Zr3Bi2Sb (Cmcm) (under uniaxial strain of -1.5% in the [010] direction) was studied in r2SCAN, where its longest Bi bond length in the first coordination shell equals 3.324 Å and its average transverse strain equals 0.346 %.

Within r2SCAN, perovskite SrBiO3 (+3% (010) biaxial strain) is found to have a longest Bi bond length in the first coordination shell of 2.392 Å and a relative change in the (010) interplanar spacing of -2.644 %.

Li12As2BiP (Imm2) was studied in r2SCAN, where its longest Bi bond length in the first coordination shell equals 2.941 Å.

Ba5Bi4 (Cmce) (at 0.5 GPa) was studied in r2SCAN, where its longest Bi bond length in the first coordination shell equals 3.598 Å and its (V − V_0)/V_0 equals -1.745 %.

CaLa2CoBi (Imma) (-0.5% (001) biaxial strain) was studied in r2SCAN, where its longest Bi bond length in the first coordination shell equals 3.818 Å and its relative change in the (001) interplanar spacing equals 0.326 %.

Within rVV10, BiSe2 (P-1) (pressure: 1 GPa) is found to have a longest Bi bond length in the first coordination shell of 3.452 Å and a (V − V_0)/V_0 of -4.290 %.

monoclinic BaBiO3 (C2/m) (pressure: 6 GPa) was studied in HSE06, where its longest Bi bond length in the first coordination shell equals 2.274 Å and its (V − V_0)/V_0 equals -4.419 %.

Cs2AuBi (Cmcm) (+3% (001) biaxial strain) was studied in HSE06, where its longest Bi bond length in the first coordination shell equals 2.752 Å and its relative change in the (001) interplanar spacing equals -2.945 %.

SrBi2O4 (C2/m) (-2% (100) biaxial strain) was studied in HSE06+D3, where its longest Bi bond length in the first coordination shell equals 2.238 Å and its relative change in the (100) interplanar spacing equals 0.524 %.

Within r2SCAN, In7GaAs4Bi4 (Pm) (under uniaxial strain of -0.5% in the [010] direction) is found to have a longest Bi bond length in the first coordination shell of 2.930 Å and an average transverse strain of 0.145 %.

KBa2BiO5 (Immm) (-0.5% (010) biaxial strain) was studied in HSE06, where its longest Bi bond length in the first coordination shell equals 2.125 Å and its relative change in the (010) interplanar spacing equals 0.391 %.

Ge2Bi2Te5 (Cm) (+1.6% (100) biaxial strain) was studied in HSE06, where its longest Bi bond length in the first coordination shell equals 3.399 Å and its relative change in the (100) interplanar spacing equals -0.668 %.